Computed values

Calculations on an O atom (bonded to 1 In, 1 Ga and 1 Zn; 2.66 Å from the defect) at an O vacancy holding one H (charge -1; as H on metal; the missing O was bonded to 2 In and 1 Ga; nearest metals Ga at 1.9 Å, In at 2.0 Å, In at 2.2 Å, Zn at 3.3 Å and Zn at 3.4 Å) in amorphous InGaZnO4 of low density (4.75 g/cm³) with DFT-r2SCAN (remark: such values missed their lab check; a learned potential made the glass; the structure isn't a minimum in HSE06; metals trap two of the electrons, and in HSE06 such forms are almost never as stable as charge +1) yield an electric quadrupole coupling constant C_Q of the O-17 nucleus of 5.43 MHz and an electric-field-gradient (EFG) asymmetry η of 0.29.
Calculations on an O atom (bonded to 2 In and 2 Zn; 2.90 Å from the defect) at an O vacancy holding two H (charge 0; as two H on metals; the missing O was bonded to 4 In; nearest metals In at 2.1 Å, In at 2.2 Å, In at 2.2 Å, In at 2.3 Å and Zn at 3.5 Å) in amorphous In-Zn oxide (In:Zn = 1:1) with DFT-r2SCAN (remark: such values missed their lab check; a learned potential made the glass; the sign means little, as η is near 1) yield an electric quadrupole coupling constant C_Q of the O-17 nucleus of 3.64 MHz and an electric-field-gradient (EFG) asymmetry η of 0.91.